First-principles data

- H interstitial in amorphous In-Ga-Zn-O (In:Ga:Zn = 1:3:6): HISS (remark: a learned potential made the glass; not checked against measurements; some of its traps are shallow in r2SCAN, and may ionise in a larger cell) standard deviation among sites of the energy of the hydroxyl form with two neighbouring trapped electrons minus that of the hydride form in the -1 charge state 0.48 eV
- interstitial H in non-crystalline Ga-Zn oxide of metal ratio Ga:Zn = 5:1: DD-PBE0 (remark: a learned potential made the glass; not checked against measurements; some of its traps are shallow in r2SCAN, and may ionise in a larger cell) standard deviation among sites of the energy of the hydroxyl form with two neighbouring trapped electrons minus that of the hydride form in the -1 charge state 0.33 eV
- H interstitial in amorphous In-Ga-Zn-O (In:Ga:Zn = 5:1:6): DD-PBE0 (remark: a learned potential made the glass; not checked against measurements; some of its traps are shallow in r2SCAN, and may ionise in a larger cell) standard deviation among sites of the energy of the hydroxyl form with two neighbouring trapped electrons minus that of the hydride form in the -1 charge state 0.42 eV
- interstitial H in amorphous InGaZnO4 of low density (4.75 g/cm³): DFT-HSE06 (remark: a learned potential made the glass; not checked against measurements; some of its traps are shallow in r2SCAN, and may ionise in a larger cell) standard deviation among sites of the energy of the hydroxyl form with two neighbouring trapped electrons minus that of the hydride form in the -1 charge state 0.45 eV
- interstitial H in amorphous In-Zn oxide (In:Zn = 1:5): HSE06 (relaxed in HSE06) (remark: a learned potential made the glass; not checked against measurements; some of its traps are shallow in r2SCAN, and may ionise in a larger cell) standard deviation among sites of the energy of the hydroxyl form with two neighbouring trapped electrons minus that of the hydride form in the -1 charge state 0.38 eV